With ωB97M-V//ωB97X-D3(BJ), we obtain for gaseous WCl5(NMe3)⁻ (anion of: pentachloro(trimethylamine)tungsten) a ground-state spin multiplicity (2S + 1) of 3.

Calculations on gaseous Mo(SiCl3)Br3 with ωB97M-V//ωB97X-D3(BJ) yield a spin multiplicity of the ground state of 3.

With ωB97M-V//ωB97X-D3(BJ), we obtain for gaseous CoCp(CO)(py)⁻ (anion of: carbonyl(cyclopentadienyl)(pyridine)cobalt) (remark: spin-contaminated) a ground-state spin multiplicity (2S + 1) of 2.

Calculations on gaseous Co(acac)(C2H4)⁻ (anion of: (acetylacetonato)(ethylene)cobalt) with ωB97M-V//ωB97X-D3(BJ) yield a ground-state spin multiplicity (2S + 1) of 2.

With ωB97M-V//ωB97X-D3(BJ), we obtain for gaseous MoH2(EtCp)(HCOO) a spin multiplicity of the ground state of 1.

With ωB97M-V//ωB97X-V, we obtain for gaseous RuH(OH)Cl4 (remark: a structure keeps a stray imaginary mode; spin-contaminated; a species has a lower, rearranged form) a spin multiplicity of the ground state of 3.

With ωB97M-V//ωB97X-D3(BJ), we obtain for gaseous Cr(CO)4(CNMe)⁻ (anion of: tetracarbonyl(methyl isocyanide)chromium) a ground-state spin multiplicity (2S + 1) of 2.

With ωB97M-V//ωB97X-D3(BJ), we obtain for gaseous Ni(Me-amd)2 (name: bis(N,N'-dimethylacetamidinato)nickel) a ground-state spin multiplicity (2S + 1) of 1.

With ωB97M-V//ωB97X-D3(BJ), we obtain for gaseous Ir(N(CH3)2)Cl2 a spin multiplicity of the ground state of 1.

With ωB97M-V//ωB97X-D3(BJ), we obtain for gaseous Ru(cyclo[C(CHCH3)CHCHCHCH])(cyclo[CHCHCHCHN]) a spin multiplicity of the ground state of 2.

With ωB97M-V//ωB97X-D3(BJ), we obtain for gaseous Mn(CF3)(CO)4⁺ (cation of: tetracarbonyl(trifluoromethyl)manganese) (remark: a ground state's spin is unsure) a ground-state spin multiplicity (2S + 1) of 2.

Calculations on gaseous Mo(NH3)⁻ (in loosely held pieces, anion of: amminemolybdenum) with ωB97M-V//ωB97X-D3(BJ) yield a ground-state spin multiplicity (2S + 1) of 6.